DFT results

Within rev-vdW-DF2//r²SCAN+rVV10, the reaction N(surface) + 3/2 Br2(g) → 3 Br(surface) + 1/2 N2(g) on reconstruction of the clean β-phase Si₃N₄ (0001) face, with 2.7 N removed per nm² and 3 Br put in place of each (simulation cell with a 1.50 nm² cross-section parallel to the surface) (remark: not checked against measurements; a rebuilt layer, which a real surface needn't reach; its edge-sharing tetrahedra may be unusually reactive) is found to have a mean reaction energy (from zero up to this coverage) of -5.04 eV.
Within rev-vdW-DF2//r²SCAN+rVV10, the reaction 1/2 S2(g) → S(surface) on S/Si(100), coverage 13.5 S nm⁻², adsorbed on the clean p(2×2) buckled-dimer reconstruction (simulation cell with a 1.18 nm² cross-section parallel to the surface) (remark: r2SCAN+rVV10 missed its lab check on metals; a rebuilt layer, which a real surface needn't reach) is found to have a mean reaction energy (from zero up to this coverage) of -2.07 eV and a mean reaction energy (from 10.2 per nm² up to this coverage) of -1.77 eV.
Within rev-vdW-DF2//r²SCAN+rVV10, the reaction 1/2 O2(g) → O(surface) on asymmetric-dimer Si₀.₅Ge₀.₅(100)-p(2×2) dosed from the pristine state to 3.3 adsorbed O per nm² (simulation cell with a 1.23 nm² cross-section parallel to the surface) (remark: r2SCAN+rVV10 missed its lab check on metals; a rebuilt layer, which a real surface needn't reach; one random arrangement of the alloy) is found to have a mean reaction energy (from zero up to this coverage) of -3.78 eV and a mean reaction energy (from 1.6 per nm² up to this coverage) of -3.86 eV.
Within HSE06//r²SCAN+rVV10, the reaction HCl(g) → Cl(surface) + 1/2 H2(g) on initially bare 4H-SiC(11-20) after adsorption of 11.2 Cl per nm² (simulation cell with a 1.07 nm² cross-section parallel to the surface) (remark: r2SCAN+rVV10 missed its lab check on metals; a rebuilt layer, which a real surface needn't reach) is found to have a mean reaction energy (from zero up to this coverage) of -0.81 eV.
The reaction O(surface) + 1/2 S2(g) → S(surface) + 1/2 O2(g) on initially bare rutile GeO2(110), after replacing 2.8 O per nm² by S (simulation cell with a 1.07 nm² cross-section parallel to the surface) was studied in RPBE//r²SCAN+rVV10 (remark: not checked against measurements; sensitive to the slab's thickness), where its mean reaction energy (from zero up to this coverage) equals 1.84 eV.
Within HSE06//r²SCAN+rVV10, the reaction Cl(g) → Cl(surface) on Ge(111) with a full top-site Cl termination (one Cl per top Ge atom) after adsorbing 1.6 Cl per nm² (simulation cell with a 1.25 nm² cross-section parallel to the surface) (remark: r2SCAN+rVV10 missed its lab check on metals; a rebuilt layer, which a real surface needn't reach) is found to have a mean reaction energy (from zero up to this coverage) of -1.60 eV.
Within RPBE//r²SCAN+rVV10, the reaction N(g) → N(surface) on initially bare Mo(211), after adsorbing 1.0 N per nm² (0.97 nm² cell) (remark: r2SCAN+rVV10 missed its lab check; r2SCAN+rVV10's magnetism here may be an artefact) is found to have a mean reaction energy (from zero up to this coverage) of -6.08 eV.
The reaction 1/2 Cl2(g) → Cl(surface) on initially bare Ir(100), after adsorbing 13.6 Cl per nm² (1.18 nm² cell) was studied in r²SCAN+rVV10 (remark: this method missed its lab check; a rebuilt layer, which a real surface needn't reach), where its mean reaction energy (from zero up to this coverage) equals -1.59 eV and its mean reaction energy (from 10.2 per nm² up to this coverage) equals -0.58 eV.
The reaction H2S(g) → S(surface) + H2(g) on initially bare Au(100), after adsorbing 5.9 S per nm² (1.34 nm² cell) was studied in RPBE//r²SCAN+rVV10 (remark: r2SCAN+rVV10 missed its lab check; a rebuilt layer, which a real surface needn't reach), where its mean reaction energy (from zero up to this coverage) equals -0.03 eV.
The reaction 1/2 Cl2(g) → Cl(surface) on CoSi₂(111) with Si–Co–Si trilayer termination and 3.6 Cl atoms nm⁻² adsorbed on the initially clean surface (simulation cell with a 1.10 nm² cross-section parallel to the surface) was studied in r²SCAN+rVV10 (remark: not checked against measurements), where its mean reaction energy (from zero up to this coverage) equals -2.24 eV and its mean reaction energy (from 0.9 per nm² up to this coverage) equals -2.28 eV.
Within RPBE//r²SCAN+rVV10, the reaction HF(g) → HF(surface, split or whole) on rearranged form of amorphous HfO2 with F, after adsorbing 6.7 HF per nm² (1.20 nm² cell) (remark: not checked against measurements; a rebuilt layer, which a real surface needn't reach; one patch of a glass that a learned potential made) is found to have a mean reaction energy (from 5.0 per nm² up to this coverage) of -0.57 eV.
Within r²SCAN+rVV10, the reaction OH(surface) + 1/2 Br2(g) → Br(surface) + 1/2 O2(g) + 1/2 H2(g) on hydroxylated m-ZrO₂ (001) surface, bridging OH density 7.5 nm⁻², following replacement of 7.5 OH nm⁻² by Br (simulation cell with a 1.07 nm² cross-section parallel to the surface) (remark: not checked against measurements) is found to have a mean reaction energy (from zero up to this coverage) of 2.05 eV.
Within r²SCAN+rVV10, the reaction O(surface) + 2 HF(g) → 2 F(surface) + H2O(g) on rearranged form of fluorinated α-Al2O3(1-102), with terminal F and bridging F, after replacing 4.9 O per nm² by 2 F each (simulation cell with a 1.22 nm² cross-section parallel to the surface) (remark: not checked against measurements; a rebuilt layer, which a real surface needn't reach) is found to have a mean reaction energy (from zero up to this coverage) of -1.78 eV and a mean reaction energy (from 3.3 per nm² up to this coverage) of -1.75 eV.
The reaction 1/2 N2(g) → N(surface) on TiSi₂(C54)(001), rearranged from the bare surface, at 7.7 adsorbed N per nm² (simulation cell with a 1.57 nm² cross-section parallel to the surface) was studied in RPBE//r²SCAN+rVV10 (remark: not checked against measurements; a rebuilt layer, which a real surface needn't reach), where its mean reaction energy (from zero up to this coverage) equals -0.95 eV and its mean reaction energy (from 5.1 per nm² up to this coverage) equals -0.85 eV.
The reaction N(surface) + 3 HF(g) → 3 F(surface) + NH3(g) on GaN(10-10) with Ga–F and N–H capping, one per top atom, after 4.1 N per nm² have each given way to 3 F (simulation cell with a 0.99 nm² cross-section parallel to the surface) was studied in HSE06//r²SCAN+rVV10 (remark: not checked against measurements), where its mean reaction energy (from zero up to this coverage) equals -1.12 eV and its mean reaction energy (from 3.0 per nm² up to this coverage) equals -1.20 eV.
Within RPBE//r²SCAN+rVV10, the reaction HCl(g) → HCl(surface, split or whole) on HCl-covered tetragonal SrTiO₃(001), SrO-terminated, at 0.8 HCl per nm², starting from the bare surface (simulation cell with a 1.21 nm² cross-section parallel to the surface) (remark: not checked against measurements) is found to have a mean reaction energy (from zero up to this coverage) of -2.27 eV.
Within rev-vdW-DF2//r²SCAN+rVV10, the reaction O(surface) + 2 HCl(g) → 2 Cl(surface) + H2O(g) on initially bare α-quartz SiO2(0001), closed by siloxane bridges, after replacing 7.0 O per nm² by 2 Cl each (1.44 nm² cell) (remark: not checked against measurements; a rebuilt layer, which a real surface needn't reach) is found to have a mean reaction energy (from zero up to this coverage) of -0.10 eV and a mean reaction energy (from 4.9 per nm² up to this coverage) of 0.43 eV.
The reaction HF(g) → HF(surface, split or whole) on H-terminated diamond(100)-(2×1), one H per dimer atom, at an adsorbed HF density of 3.0 per nm² (simulation cell with a 1.01 nm² cross-section parallel to the surface) was studied in rev-vdW-DF2//r²SCAN+rVV10 (remark: r2SCAN+rVV10 missed its lab check on metals; a rebuilt layer, which a real surface needn't reach), where its mean reaction energy (from zero up to this coverage) equals 0.11 eV and its mean reaction energy (from 2.0 per nm² up to this coverage) equals -0.44 eV.
Within HSE06//r²SCAN+rVV10, the reaction HF(g) → F(surface) + 1/2 H2(g) on initially bare GaAs(110), after adsorbing 22.2 F per nm² (1.35 nm² cell) (remark: r2SCAN+rVV10 missed its lab check on metals; a rebuilt layer, which a real surface needn't reach) is found to have a mean reaction energy (from zero up to this coverage) of -0.31 eV.
Within RPBE//r²SCAN+rVV10, the reaction HF(g) → HF(surface, split or whole) on AlN(0001), with three F for every four top Al atoms, after adsorbing 2.0 HF per nm² (1.00 nm² cell) (remark: not checked against measurements; a rebuilt layer, which a real surface needn't reach; the polar slab has an unscreened field) is found to have a mean reaction energy (from zero up to this coverage) of -1.41 eV and a mean reaction energy (from 1.0 per nm² up to this coverage) of -1.72 eV.
The reaction 1/2 Cl2(g) → Cl(surface) on initially bare Ta(110), after adsorbing 1.1 Cl per nm² (0.92 nm² cell) was studied in RPBE//r²SCAN+rVV10 (remark: r2SCAN+rVV10 missed its lab check), where its mean reaction energy (from zero up to this coverage) equals -2.90 eV.
The reaction HF(g) → HF(surface, split or whole) on HF/fluorinated anatase TiO₂(001) at 4.7 HF per nm², with 4.7 terminal F per nm² (simulation cell with a 1.28 nm² cross-section parallel to the surface) was studied in rev-vdW-DF2//r²SCAN+rVV10 (remark: not checked against measurements; a rebuilt layer, which a real surface needn't reach), where its mean reaction energy (from zero up to this coverage) equals -1.09 eV and its mean reaction energy (from 3.1 per nm² up to this coverage) equals -1.06 eV.
Within r²SCAN+rVV10, the reaction O(surface) + Cl2(g) → 2 Cl(surface) + 1/2 O2(g) on Cl-substituted m-WO₃(001), initially bare, with 1.8 O per nm² removed and 2 Cl added for each (simulation cell with a 1.08 nm² cross-section parallel to the surface) (remark: not checked against measurements) is found to have a mean reaction energy (from zero up to this coverage) of -0.08 eV.
Within rev-vdW-DF2//r²SCAN+rVV10, the reaction 1/2 S2(g) → S(surface) on S-covered ZrN(100) at a coverage of 2.4 S atoms/nm², starting from the clean surface (simulation cell with a 0.84 nm² cross-section parallel to the surface) (remark: not checked against measurements) is found to have a mean reaction energy (from zero up to this coverage) of -2.18 eV and a mean reaction energy (from 1.2 per nm² up to this coverage) of -2.07 eV.